DFT results

We ran HSE on a defect pair of a substitutional Ag dopant and a H interstitial defect in Si (charge -1, spin 1/2, about Cs symmetry, nucleus: Si with 4 Si at 2.36 to 2.37 Å, 2.36 Å from the atom with the most spin, mean of 2 alike) (remark: not fully relaxed; the isotropic part lacks core polarization) and found that its principal ²⁹Si hyperfine value (smallest in size) is -13.0 MHz, its principal ²⁹Si hyperfine value (middle in size) is -14.5 MHz and its principal ²⁹Si hyperfine value (largest in size) is -24.9 MHz.